Simulation summary

Within HSE06-D3//r2SCAN+rVV10, EtSH adsorbed on bare monoclinic ZrO2(001) (molecular adsorption, coverage 0.93 nm⁻²) (remark: not checked against measurements; the surface is metastable, as it has a lower form; at best metastable, as a reacted form is lower in r2SCAN+rVV10) is found to have an energy of adsorption, negative when adsorption is favorable of -1.27 eV.
polar orthorhombic (Pca21) HfO2 with Sc on 6.25% of the cation sites and compensating vacancies on 1.56% of the O sites ((111) film at +2% biaxial strain, one quasi-random Hf30Sc2O63 cell, lowest unconstrained path found for polarization reversal in 32 formula units) was studied in r²SCAN (remark: not checked against measurements; the path passes a structure below both polar states), where its ΔEsw (switching barrier) equals 23.6 meV per formula unit.
Within r2SCAN+rVV10, a bilayer of GaSe-type Ga2SSe (Se-Ga-Ga-S from the bottom) on HfS2 with its upper layer shifted 5/6 of the cell's long diagonal from AbC CbbC stacking (notation read upward, anions as capital letters, coherently strained to a shared lattice, AbC-AccA at 1/3) (remark: not checked against measurements) is found to have an energy relative to AbC AccA stacking of 43.90 meV per unit cell, a d_int (distance between the layers' facing atomic planes) of 3.514 Å and an out-of-plane potential difference (top minus bottom, in vacuum) of -144.8 mV.
Within binary-encounter-Bethe (BEB) theory on G0W0 levels//ωB97X-D3(BJ), gaseous MoMeF (name: fluoro(methyl)molybdenum) (remark: not checked against measurements) is found to have a total electron-impact ionization cross section at the peak of 10.5 Å² and an electron energy at which the ionization cross section peaks of 77 eV.
F-43m ZnTe with [Cu_Zn] = 1.1×10²¹ cm⁻³ (6.25% of Zn sites) (neutral dopant superlattice, r2SCAN+rVV10 cell parameters of the undoped host) was studied in r²SCAN (remark: not checked against measurements), where its average relative change in lattice parameter for an unconstrained cell equals -0.339 %, its Δa/a per unit doping concentration equals -3.05 Å³ and its calculated band gap change due to dopant-induced lattice strain alone equals 0.052 eV.
Within HSE06, the bismuth–vacancy pair (BiGe–VGe) in germanium-I (most stable geometry for each charge state) is found to have a P_min (q = -2, EF at VBM), lowest principal value of the elastic dipole tensor Pij (P > 0 for expansion) of -5.3 eV, an intermediate principal value of the elastic dipole tensor (positive = expansive) for charge state -2, Fermi level at the VBM of -2.0 eV and a largest eigenvalue of the defect force-dipole tensor at charge -2, with the Fermi level at the valence band edge (positive when the defect expands the lattice) of 2.0 eV.
Within CCSD(T)//ωB97X-D3(BJ), the gas-phase dissociative ionization e⁻ + Hnacnac → nacnac + H⁺ + 2 e⁻ (parent molecule: N,N'-dimethyl-2,4-pentanediimine (enamine), nacnac: the neutral radical of the N,N'-dimethyl-2,4-pentanediiminato ligand) is found to have an Eth (thermochemical, 0 K) of 17.46 eV.
An O atom (neighbours Ga at 1.86 Å (which has 5 O), Ga at 1.86 Å (3 O), Zn at 1.99 Å (5 O); 3.25 Å from the defect) at an O vacancy (charge +1; the missing O was bonded to 3 Ga; nearest metals Ga at 1.9 Å, Ga at 2.1 Å, Ga at 2.9 Å, Ga at 3.0 Å and Zn at 3.5 Å) in a-GaZnO (Ga:Zn = 5:1) was studied in LAK on r2SCAN geometries (remark: not checked against measurements; a learned potential made the glass; this form is never the stable one in HSE06), where its ¹⁷O isotropic hfcc equals -36.0 MHz, its principal ¹⁷O hyperfine coupling constant of smallest magnitude equals -27.8 MHz, its ¹⁷O HFC tensor principal value of intermediate magnitude equals -28.1 MHz and its ¹⁷O hyperfine coupling Azz (largest-magnitude principal value) equals -52.3 MHz.
Within ωB97M-V/SMD//B3LYP-D4, the first transition state in the aqueous cleavage of the Si-H bond of SiH2(NH2)-H (a cluster model of hydrogen-rich nitride or polysilazane) by OH⁻ (3 further explicit waters, etchant at 1 mol/L, associative path; at this point: Si-O forms) is found to have a Wiberg bond order between the central Si and the leaving H of 0.90, an IAO charge on the central Si atom of 0.94 e, a q_IAO(leaving H) of -0.20 e and a Wiberg bond index of the forming Si–O bond of 0.08.
Within transition-state theory with Eckart tunneling on PBE0-D3(BJ)//ωB97X-D3(BJ), the gas-phase oxidative addition Cu(hfac) + CH3CH2I → Cu(C2H5)(hfac)I (hfac: hexafluoroacetylacetonate) (remark: the same calculation in ωB97M-V missed its lab check on rates; overstated, as the saddle lies below the reactants; may be far slower at low pressure; backside and radical paths weren't searched) is found to have a log10 k_HPL at 100 °C (k in cm³/molecule/s) of -9.7, a log10 k_HPL at 200 °C (k in cm³/molecule/s) of -10.3, a log10 k_HPL at 300 °C (k in cm³/molecule/s) of -11.1 and a log10 k_HPL at 400 °C (k in cm³/molecule/s) of -11.7.
Within PBEsol, the band of the bend of OH bonded to Ga and In (the highest in wavenumber of 3 such; 2 modes per cell) at the reacting site after the step O-H* + MoO2Cl2 → O-MoO2Cl* + HCl on amorphous InGaZnO4 with a surface OH density of 6.9 nm⁻² (1.2 nm² surface cell) (remark: not checked against measurements; one small patch, and a learned potential made the glass; the product may have lower forms; rough, from few k-points) is found to have an infrared intensity per cell, sum of the two in-plane polarizations of 220 km/mol.
Within r2SCAN on HSE06 geometries, N on Si's site next to S on Si's site in diamond cubic Si [Fd-3m] (charge 0, spin 1/2, about C3v symmetry, nucleus: S with 3 Si at 2.31 Å, part of the defect, 2.31 Å from the atom with the most spin) (remark: the cell is far too small for this state; sensitive to the k-mesh) is found to have a ³³S NQCC of 24.7 MHz and a spin-up minus spin-down electron count in the atom's Voronoi cell of 0.025 electrons.
Within RPBE ΔSCF on r2SCAN+rVV10 geometries, a surface Ir atom (bonded to 9 Ir, and to O of the adsorbate; 0.1 Å above the adsorbate-free surface's top heavy atom; one of 3 alike) beside intact adsorbed Ti(OiPr)4 on clean Ir(111) (surface coverage 0.63 nm⁻²) (remark: its lab check passed, but had no case like this) is found to have an Ir 4f7/2 BE (vs. EF, one-point calibration to experiment) of 60.62 eV and an Ir 4f7/2 chemical shift referenced to the substrate's own Ir 4f7/2 line of -0.18 eV.
Within HSE06 band edges on the r2SCAN+rVV10 line-up, a Pt(001) top electrode / P4mm PbTiO3(001) / SrO-terminated SrRuO3(001) bottom electrode stack under short-circuit conditions (N = 17 cation planes, TiO2 termination, cubic-perovskite SrRuO3 and fcc Pt strained into registry with the film, abrupt monodomain model, P down obtained spontaneously from P up) (remark: this method missed its lab check; carriers spilled into the film in r2SCAN+rVV10, so barriers and fields reflect a pinned band edge, not the interface) is found to have an electron barrier height for polarization directed away from the interface of 1.21 eV, an electron Schottky barrier height with polarization pointing toward the interface of 0.15 eV, a φBp at the interface where P points from the electrode into the film of 1.68 eV and a Φp (P pointing toward the interface) of 2.74 eV.
Within ωB97X-D3(BJ), the product complex of the vapor-phase ligand redistribution Mo(CH3)F5 + Al(CH3)3 → Mo(CH3)2F4 + Al(CH3)2F (singlet state) is found to have an Al–F distance (bond formed in the reaction) of 1.81 Å and a Mayer bond order of the Al–F bond formed in the reaction of 0.55.
The reaction Si-OH + CH3OH → Si-OCH3 + H2O of one molecule with one Si-OH bond in SiO2 glass with six Si atoms per OH group (represented by Si36O75H6) (cleavage of one 1.61 Å bond chosen for a low-lying transition state, between an attacked Si bonded to 4 O and a leaving O bonded to 1 H and 1 Si with a bond angle of 120°) was studied in r2SCAN+rVV10 (remark: this method missed its lab check on reaction energies; the glass is a bond-switching model), where its ΔG_rxn (25 °C, gas-phase byproduct, each gas at 1 bar) equals 0.01 eV, its ΔG_rxn (400 °C, gas-phase byproduct, each gas at 1 bar) equals 0.09 eV and its ΔG_rxn (900 °C, gas-phase byproduct, each gas at 1 bar) equals 0.19 eV.
the reaction Ru(Me-amd)2(CO)2* → Ru(Me-amd)(CO)2* + Me-amd* on Ru(0001) precovered with 10.1 H per nm² (1.59 nm² cell, Me-amd: N,N'-dimethylacetamidinate) was studied in rev-vdW-DF2 (remark: this method missed its lab check on clean surfaces' barriers; the search may have missed a lower arrangement of the layer; the clean surface was searched harder than the layer; it binds differently on the clean surface), where its difference in gas-referenced transition-state energy between the covered and clean surfaces (covered − clean) equals 1.16 eV.
Within a mean-field microkinetic model on RPBE//rev-vdW-DF2 (worse than guessing on published processes), thermal ALD of Ni2Al3 on Al-terminated Ni2Al3(10-11) using Ni(acac)2 followed by AlI3 and then H2 (doses: 10 Pa for 2 s then 100 Pa for 10 s then 100 Pa for 10 s, with 5 s purges, acac: acetylacetonate) (remark: this model missed its lab check; the precursor already loosens a ligand as it lands; the model has no sink for the precursor's carbon, so any that stays limits growth; saturation is unsure, as dense layers rebuild the surface; no growth of Ni2Al3, with solid Al2O3 favoured; that may be false, as this functional puts deposition too far uphill) is found to have a net Al atom uptake per ALD cycle at 100 °C of -0.015 atoms/nm², a net Ni atom uptake per ALD cycle at 100 °C of 0.00 atoms/nm², a net Al atom uptake per ALD cycle at 200 °C of -0.034 atoms/nm² and a net Ni atom uptake per ALD cycle at 200 °C of -0.020 atoms/nm².
The reaction Al* + F* + HI(g) → AlI* + HF(g) at a top Al atom (originally bonded to 6 F) on α-AlF3(01-12) at the hexacoordinated surface site (1.92 nm² supercell) was studied in HSE06-D3(BJ)//r2SCAN+rVV10 (remark: not checked against measurements), where its ligand uptake energy (negative = exothermic) equals 0.31 eV.
A germanium–germanium defect pair (GeSi–GeSi) in β-trisilicon tetranitride (total spin moment of 1 μB in the -1 charge state and 0 μB in the -2 charge state, with a metastable structure in the -1 charge state) was studied in DD-r2SCAN + one-dimensional multiphonon theory with HSE06 coupling (remark: it has rearranged away from the named sites; one charge is never the lowest (negative U); from an extrapolated curve; such values missed their lab check badly, and real capture can be far faster), where its electron capture cross section by direct multiphonon emission at 300 K for the defect in charge state -1 equals 3.4e-21 cm².
Within HSE06 ΔSCF on r2SCAN geometries, an aluminum–magnesium defect pair (AlTi–MgTi) in tetragonal strontium titanium trioxide [I4/mcm, No. 140] (charge -1, atom: Mg with 5 O at 1.97 to 2.02 Å, part of the defect) (remark: such values missed their lab check, which had only other elements; the frozen core may make Mg's shifts 10 to 20% too large) is found to have a Mg 2p binding energy minus that of magnesium substituting for titanium in charge state -2 of 0.48 eV.
Within optB88-vdW on rev-vdW-DF2 geometries, an ordered monolayer of the phosphonic acid C12H11O3P (R-PO(OH)2 → RPO3H* + ½ H2, R = biphenyl-4-yl) on bare RuAl(110) (3.19 molecules per nm², 2 per cell) (remark: this kind of calculation missed its lab check; r2SCAN+rVV10's magnetism here may be an artefact; such changes were mostly too negative; noisy by about 0.05 eV) is found to have a work function change upon coating of -1.65 eV.
N on O's site with added H near the interface of amorphous HfO2 on amorphous In3GaZn2O8 (6.4 Å into the amorphous In3GaZn2O8 from interface 1) was studied in HSE06 (remark: one site in one model; includes a wider rearrangement of the stack; its depth differs with its charge; the passivant doesn't stay bonded at the defect; not checked against measurements), where its energy released on binding a free H atom, with the defect in charge state +5 both before and after equals 3.32 eV, its energy released on binding a free H atom, with the defect in charge state +4 both before and after equals 3.90 eV, its binding energy with respect to atomic H (positive = exothermic binding) at EF = EV of amorphous In3GaZn2O8 equals 4.41 eV and its dissociation energy for release of a free H atom, EF at midgap of a-In3GaZn2O8 equals 3.90 eV.
A gallium–silicon defect pair (GaAs–SiAs) in zinc-blende gallium monoarsenide [F-43m, No. 216] (most stable geometry for each charge state) was studied in r²SCAN (remark: the spin is unsure), where its relaxation volume ΔV_rel of the +1 charge state, Fermi energy at the valence band edge equals 4.6 Å³, its ΔV_rel (q = +1, EF = EC) equals 22.4 Å³, its lowest (most negative or least positive) strain derivative of the formation energy among defect orientations, (001) biaxial tension, charge state +1, Fermi level at the valence band maximum equals -42 meV/%, its (dE_f/dε_∥)_max over orientations, (001) biaxial strain, tension positive, q = +1, EF = E_VBM equals 13 meV/%, its strain derivative of the defect formation energy for uniaxial stress along [110] (tensile strain positive), charge state +1, EF at the VBM, minimum over defect orientations equals -30 meV/% and its max. dE_f/dε over orientations (uniaxial stress ∥ [110], tensile ε > 0, q = +1, EF = E_VBM) equals 43 meV/%.
An Al atom (bonded to 3 C, and to O of the surface) of intact adsorbed Al(iBu)3 on hydroxylated α-Al2O3(0001), with 15.3 bridging OH per nm² (coverage 0.73 per nm²) was studied in PBEsol ΔSCF on r2SCAN+rVV10 geometries (remark: its lab check passed, but had no case like this; its calibration, in a metal, may not carry over), where its Al 2p3/2 binding energy (referenced to the vacuum level of the adsorbate-free surface, calibrated to one measured line) equals 76.60 eV.
an additional C atom in a-W4N (zero-point energy omitted, average of the model structures) was studied in RPBE on rescaled r2SCAN geometries (remark: not checked against measurements; a cell of the glass isn't fully settled; the settled glass's own saddles weren't calculated, which makes the barrier unsure; for H in metallic glasses such barriers are mostly above the measured ones; a learned potential made the glass), where its Q_perm per atom, from diamond equals 1.49 eV.
Within HSE06, a germanium atom occupying a zirconium lattice site (GeZr) in zircon (ZrSiO4) is found to have a minimum stable charge q_min of -2 e.
Within r²SCAN, an osmium atom occupying a gallium lattice site (OsGa) in CuAu-type In0.5Ga0.5As (ordered model with indium and gallium on alternate (001) planes (actual alloy mostly disordered), defect charge +1) is found to have an average Bader charge of 4 As atoms 2.4 Å from the defect center of -0.46 e, a Bader charge on a single Ga atom at 4.1 Å from the defect centre of 0.66 e, an average Bader charge of 3 Ga atoms 4.2 Å from the defect center of 0.66 e and an average Bader charge of 8 In atoms 4.2 Å from the defect center of 0.69 e.
Within HSE06-D3(BJ)//r2SCAN+rVV10, the reaction Ba(PMe3)* + 2 F* → Ba vacancy + BaF2(PMe3)(g) at a top Ba atom (originally bonded to 7 F) on BaF2(111) (1.48 nm² cell) (remark: not checked against measurements) is found to have a desorption energy (E_des) of the etch product of 5.89 eV.
an isolated Cr adatom at the A-type step (square microfacet) of Pd(111) was studied in transition-state theory on RPBE with PBEsol's prefactor (remark: the same calculation in r2SCAN+rVV10 missed its lab check on barriers; the slab's magnetism may be an artefact; the prefactor is assumed, and may be tenfold off; only a scale, as the barrier is under 3 kT), where its interlayer mass-transport rate per path, exchange mechanism, downward, at 400 °C equals 1.4e+11 s⁻¹.
the gas-phase dissociation TeH(NiPr2) → Te(NiPr2) + H was studied in PBE0-D3(BJ)//ωB97X-D3(BJ) (remark: not checked against measurements), where its bond cleavage energy at 0 K equals 2.35 eV.
A Zn atom (bonded to 4 O; 3.74 Å from the defect) at an O vacancy holding one H (charge +1; as H on metal; the missing O was bonded to 1 In and 2 Zn; nearest metals Zn at 1.7 Å, Zn at 1.9 Å, In at 2.2 Å, Zn at 3.3 Å and Zn at 3.5 Å) in a-InZnO (In:Zn = 1:1) was studied in HSE06 on r2SCAN geometries (remark: such values missed their lab check; a learned potential made the glass), where its ⁶⁷Zn quadrupolar coupling constant C_Q equals 22.2 MHz.